Q: What does r2SCAN give for a Zn atom (bonded to 4 O; 3.87 Å from the defect) at an O vacancy holding two H (charge +2; as one H on metal and a hydroxyl; the missing O was bonded to 1 In and 3 Zn; nearest metals Zn at 1.7 Å, In at 1.9 Å, Zn at 2.2 Å, Zn at 2.7 Å and In at 3.3 Å) in non-crystalline In-Zn oxide of metal composition In:Zn = 1:2 (remark: such values missed their lab check; a learned potential made the glass; the sign means little, as η is near 1)?
A: The C_Q(⁶⁷Zn) is -13.3 MHz and the EFG asymmetry parameter η is 0.97.